Calculated properties

crystal  symmetry  system  method  remark  result
wurtzite Al0.67Sc0.33N doped with 8.33% La on the cation sites  -  (0001) film at +3% biaxial strain, one quasi-random Al28Sc16La4N48 cell  r2SCAN+rVV10  -  mean Born effective charge of N (perpendicular to c) -2.89 e; mean Born effective charge of N (along c) -3.10 e
(2×1)-reconstructed Si(100) surface with each dimer atom capped by one Cl  -  C atom (in C4H12N2Sn; bonded to 3 H and N; one of 4 alike) of reacted Sn(NMe2)4 (split into C4H12Cl2N2Sn (with Cl2 from the slab, with no bond to the surface) and 2 × C2H6N (on Si)), coverage 0.85 per nm²  HSE06 ΔSCF on r2SCAN+rVV10 geometries  its lab check passed, but had no case like this; other products may be lower  core-level C 1s binding energy (from the vacuum level of the adsorbate-free surface, calibrated to one measured line) 290.95 eV
NH2/NH-terminated amorphous Si3N4 (4.3 NH2/nm², 4.3 NH/nm²)  -  (ethylcyclopentadienyl)(pyrrolyl)ruthenium adsorbed on a full inhibitor layer of acetic acid (bound by AcOH + NH2* → C2H3O2* + NH3; 4.3 per nm²), less one molecule per cell,, 1.16 nm² cell  rev-vdW-DF2//r2SCAN+rVV10  not checked against measurements; one patch of a glass that a learned potential made; the slab has a lower form  molecular adsorption energy (negative if bound) -0.90 eV
Be/Si co-doped rocksalt AlN with 12.5% Be and 12.5% Si on the cation sites  -  stress-free, one quasi-random Al36Be6Si6N48 cell  r2SCAN+rVV10  -  effective coordination number of N 5.7; mean bond length of N 1.977 Å
TiSi2  Fddd  Br migration by the interstitial mechanism, at rest Br takes a site of Si and pushes that atom out, with a the shortest axis and c the longest, in the slowest direction, along [010]  RPBE + harmonic transition-state theory on rescaled r2SCAN geometries and vibrations  not checked against measurements; the small cell strains the saddle, raising its energy; most of the impurity would be trapped at vacancies, so a measured diffusivity would be lower  log10 of the diffusivity in m²/s (100 °C) -35.9; log10 of the diffusivity in m²/s (400 °C) -23.2; log10 of the diffusivity in m²/s (800 °C) -17.3; activation energy of diffusion (Arrhenius slope at 400 °C) 2.11 eV; log10 of the diffusion prefactor D0 in m²/s (400 °C) -7.4
α-AlF3(01-12) plus one AlF3 unit  -  reaction Al* + 3 F* + 2 Hacac(g) → AlF(acac)2(g) + 2 HF(g) at the added Al atom (originally bonded to 5 F), 1.92 nm² cell  rev-vdW-DF2//r2SCAN+rVV10  r2SCAN+rVV10 missed its lab check on which materials etch  overall reaction energy per atom removed 1.99 eV
β-Ga2O3  C2/m  vacancy of O, on the O site with 3 Ga neighbours at a mean 1.87 Å, net spin 1 μB at charge +1 and 0 μB at charge 0, in a metastable form at charge +1  DD-r2SCAN  one charge is never the lowest (negative U)  mass-weighted displacement ΔQ between the charge states (+1/0) 3.54 amu^½ Å; largest displacement of an atom between the charge states (+1/0) 0.26 Å
amorphous indium gallium zinc oxide with an atomic ratio of In:Ga:Zn = 1:3:6  -  H atom (neighbours In at 1.72 Å (which has 4 O); nearest O at 2.47 and 2.56 Å) at an O vacancy holding two H (charge 0; as two H on metals; the missing O was bonded to 1 In, 1 Ga and 2 Zn; nearest metals Ga at 1.8 Å, Zn at 1.8 Å, Zn at 2.5 Å, In at 2.9 Å and Zn at 3.5 Å)  HSE06 on r2SCAN geometries  such values missed their lab check, which had only other elements; a learned potential made the glass; includes a lasting rearrangement of the glass  quadrupole coupling C_Q of ²H 0.063 MHz; field-gradient asymmetry η 0.03